Simulation summary

Compound & Symmetry & Functional & Result \\
\hline
BaNdMn2O6 & P4/mmm & r²SCAN+U & unscreened intraband plasma energy 3.53 eV; fraction of incident sunlight absorbed by an opaque specimen 69 %; visible light transmission (VLT) through a 10 nm film 78 %; width of the energy range where the principal components of Re ε differ in sign 0.00 eV; interband ε_2 averaged over 800–2500 nm 2.8 \\
Bi2Ta3Se6 & P63/mcm & r²SCAN+rVV10 & DOS at E_F 0.35 per eV per atom \\
SrCuSbS3 & Pbam & r2SCAN meta-GGA & electron mass parallel to the c-axis 0.51 m_e; electron effective mass along [010] 0.52 m_e; effective mass of electrons along the crystallographic a axis 0.71 m_e \\
Ag5Ga & C2/m & r2SCAN meta-GGA & worst-axis ρ_0λ 11.1 ×10⁻¹⁶ Ω m² \\
CaTiO3 & P4mm & r2SCAN meta-GGA & energy spacing of the two uppermost valence bands 0.07 eV \\
NiCuZnGa & P4mm & r2SCAN meta-GGA & nickel electric field gradient (V_zz) 0.45 ×10²¹ V/m²; Ni quadrupolar asymmetry parameter η_Q 0.00; Ni quadrupolar coupling constant C_Q (absolute value) 1.76 MHz; highest Ni NQR frequency 0.882 MHz; copper electric field gradient (V_zz) -1.11 ×10²¹ V/m²; Cu quadrupolar asymmetry parameter η_Q 0.00 \\
GdRhSi & Pnma & r2SCAN meta-GGA & G 54.1 GPa; Young's modulus of elasticity 141 GPa; Poisson's ratio σ 0.31; mass per unit volume 8.75 g/cc; bulk modulus of elasticity 117 GPa; A^U 1.8 \\
Tm6Co30P19 & P-6 & r2SCAN meta-GGA & number of 5d electrons per thulium atom in filled states 2.5; number of 3d electrons per cobalt atom in filled states 7.9; occupied Co 3d band center relative to the Fermi level -2.24 eV; number of 3p electrons per phosphorus atom in filled states 3.7; occupied P 3p band center relative to the Fermi level -5.44 eV \\
Ti2Te2S & P21/m & r2SCAN meta-GGA & heat of formation -1.1 eV per atom \\
Co3TeO6 & C2/c & r²SCAN+U & net magnetization 0.0 μB/atom \\
Cu3Mg(OH)6Cl2 & P-3m1 & r²SCAN+rVV10 & ∂E_g/∂p 6.0 meV/GPa; computed dE_g/d ln V -0.30 eV; computed hydrostatic deformation potential of the lowest direct gap (dE/d ln V) 0.16 eV; slope of ln(magnetic moment) vs. ln(volume) 0.01; bulk modulus of elasticity 49.2 GPa \\
Ta3SBr4Cl3 & P3m1 & r²SCAN+rVV10 & conduction-band effective mass parallel to the ab plane 5.4 m_e; electron mass parallel to the c-axis 1.7 m_e \\